First-principles data

1. HCO adsorbed on Ru(0001) precovered with 1.3 cod per nm², 1.59 nm² cell, cod: 1,5-cyclooctadiene: rev-vdW-DF2 shortest interfacial C–Ru bond, adsorbate C to surface Ru 2.10 angstrom, shortest interfacial O–Ru bond, adsorbate O to surface Ru 2.06 angstrom, r(C–H) within the adsorbate 1.11 angstrom, r(C–O) within the adsorbate 1.33 angstrom